1. ZrScAg8 (P4/m): DFT (PBEsol) lowest optical phonon at the zone centre (negative if imaginary) 87.07 cm⁻¹
2. MgCd₅S₆ (R3, rhombohedral), on the lattice of MgCd5Se6: DFT (r2SCAN) lowest optical phonon at the zone centre (negative if imaginary) 52.71 cm⁻¹, mean electronic relative permittivity 5.169, long-wavelength refractive index (mean over directions) 2.273
3. CdIrF₆ (R-3, rhombohedral): SevenNet-l3i5 (machine-learned potential) lowest optical phonon at the zone centre (negative if imaginary) 79.17 cm⁻¹
4. V5Al (Cmmm), at 10 GPa: hybrid DFT (HSE06) lowest optical phonon at the zone centre (negative if imaginary) 168.2 cm⁻¹
5. 2H beta-gallium(II) selenide, +1.5% uniaxial strain along [1-100]: r2SCAN+D3(BJ) lowest optical phonon at the zone centre (negative if imaginary) 17.26 cm⁻¹
6. Cu3Au-type Ni₃Sn: DFT (r2SCAN) lowest optical phonon at the zone centre (negative if imaginary) 147.7 cm⁻¹
7. Ti3NbN2 (Imm2): PET-OMat-S (machine-learned potential) lowest optical phonon at the zone centre (negative if imaginary) 169.1 cm⁻¹
8. MnZnSn (P4/nmm, tetragonal): SevenNet-0 (machine-learned potential) (remark: not the ground state) lowest optical phonon at the zone centre (negative if imaginary) 75.84 cm⁻¹
9. Ga₂AlN₃ (I-4m2, tetragonal), at 2.5 GPa: DFT (PBEsol) lowest optical phonon at the zone centre (negative if imaginary) 174.4 cm⁻¹, mean lattice thermal conductivity at 300 K 124.9 W/(m K), lattice thermal conductivity across the c axis at 300 K 142.2 W/(m K), mean lattice thermal conductivity at 300 K with a single isotope of each element 137.2 W/(m K)
10. CaMgAu2Al (I-4m2): MACE-MPA-0 (machine-learned potential) lowest optical phonon at the zone centre (negative if imaginary) 62.68 cm⁻¹
11. tantalum mononitride (P-62m, hexagonal), at 6 GPa: hybrid DFT (HSE06) lowest optical phonon at the zone centre (negative if imaginary) 156.4 cm⁻¹
12. YTiN₂ (R-3m, rhombohedral): HSE03 lowest optical phonon at the zone centre (negative if imaginary) 173.6 cm⁻¹
13. MgCd2Zn2O5 (R3m): DFT (PBEsol) lowest optical phonon at the zone centre (negative if imaginary) 32.86 cm⁻¹
14. TaAgGa2 (P4/mmm): hybrid DFT (HSE06) lowest optical phonon at the zone centre (negative if imaginary) 98.03 cm⁻¹
15. TiNbMoAl (P4mm, tetragonal), +5.4% shear strain between [001] and [110]: DFT (r2SCAN) lowest optical phonon at the zone centre (negative if imaginary) 156.0 cm⁻¹
16. hafnium titanate (I4₁md, tetragonal): hybrid DFT (HSE06) lowest optical phonon at the zone centre (negative if imaginary) 21.56 cm⁻¹
17. SnTiSSe3 (P3m1): r2SCAN+D3(BJ) lowest optical phonon at the zone centre (negative if imaginary) 24.93 cm⁻¹
18. TlAl₃P₄ (P3m1, trigonal): PET-OMat-S (machine-learned potential) lowest optical phonon at the zone centre (negative if imaginary) 47.92 cm⁻¹
19. Si₃Se₄ (Pbam, orthorhombic), +0.8% uniaxial strain along [010]: DFT (r2SCAN) lowest optical phonon at the zone centre (negative if imaginary) 27.77 cm⁻¹
20. In₃Al₂P₃As₂ (Imm2, orthorhombic), +1% biaxial strain in the (001) plane: GFN1-xTB (tight binding) lowest optical phonon at the zone centre (negative if imaginary) 26.47 cm⁻¹
21. Cd3ZnO4 (P-43m): vdW-DF3-opt1 lowest optical phonon at the zone centre (negative if imaginary) 69.78 cm⁻¹
22. FeCd2Ag (P4/mmm), +3% biaxial strain in the (001) plane: DFT (r2SCAN) (remark: doubtful: the differences between the cells may be largely numerical noise or rounding) lowest optical phonon at the zone centre (negative if imaginary) 81.62 cm⁻¹
23. cubic spinel MgV₂O₄: DFT (PBEsol) (remark: not the ground state) lowest optical phonon at the zone centre (negative if imaginary) 24.77 cm⁻¹
24. Hf₂ZrRh (P4/mmm, tetragonal): PET-MAD-S 1.6 (machine-learned potential) lowest optical phonon at the zone centre (negative if imaginary) 84.15 cm⁻¹